DFT results

DFT-r2SCAN gives CuAlTiS4 in Imma an energy of formation of -1.19 eV per atom.
r2SCAN+U predicts that Li3MoCl6 in P-31c has an energy of formation of -1.75 eV per atom.
DFT-r2SCAN predicts that Ti2Ru5GaB2 in P4/mbm has an energy of formation of -0.63 eV per atom.
DFT-r2SCAN gives Y3Pd4Si4 in Immm an energy of formation of -1.00 eV per atom.
DFT-r2SCAN gives CeNiGa6 in P4/mmm an energy of formation of -0.49 eV per atom.
r2SCAN+U predicts that NaCo2AlF8 in P2/m has an energy of formation of -2.96 eV per atom.
r2SCAN+rVV10 predicts that C6H15AgF6N3P in P-1 has an energy of formation of -0.81 eV per atom.
r2SCAN+U gives NaIn2NpBr6 in R3 an energy of formation of -1.43 eV per atom.
DFT-r2SCAN gives FrRbSnO3 in C2/c an energy of formation of -1.72 eV per atom.
r2SCAN+rVV10 predicts that Ba2InAlSe5 in Cmc2_1 has an energy of formation of -1.58 eV per atom.
DFT-r2SCAN predicts that CaMgPt4 in F-43m has an energy of formation of -0.81 eV per atom.
r2SCAN+U gives Sr2TiVO6 in C2/m an energy of formation of -3.20 eV per atom.
DFT-r2SCAN gives Ac2O2(CO3) in Cmcm an energy of formation of -3.01 eV per atom.
r2SCAN+rVV10 predicts that Fr4PuO5 in I4 has an energy of formation of -2.11 eV per atom.
DFT-r2SCAN predicts that CaLaCuIn in F-43m has an energy of formation of -0.33 eV per atom.
r2SCAN+rVV10 predicts that Sr11CaSb9 in Iba2 has an energy of formation of -1.24 eV per atom.
DFT-r2SCAN gives CuMnSe2 in P1 an energy of formation of -0.52 eV per atom.
r2SCAN+rVV10 predicts that Rb2CeU2S6 in C2/m has an energy of formation of -1.91 eV per atom.
r2SCAN+U gives Ba4FePu3O12 in P-1 an energy of formation of -3.12 eV per atom.
r2SCAN+U predicts that MgFeAlCr3O8 in P1 has an energy of formation of -2.57 eV per atom.
DFT-r2SCAN gives K2Zn3RuF12 in R-3m an energy of formation of -2.52 eV per atom.
DFT-r2SCAN gives La3Au3Ga in C2/m an energy of formation of -0.84 eV per atom.
DFT-r2SCAN predicts that Sc2MgGa in Fm-3m has an energy of formation of -0.37 eV per atom.
DFT-r2SCAN predicts that BaPtZn2P in I4mm has an energy of formation of -0.74 eV per atom.